GaAs (F-43m), in shear on (111) along [1-10], other stresses relaxed; r2SCAN; shortest Ga-As distance (among the unstrained crystal's neighbours, at the highest stress) 2.42 Å; longest Ga-As distance (among the unstrained crystal's neighbours, at the highest stress) 2.55 Å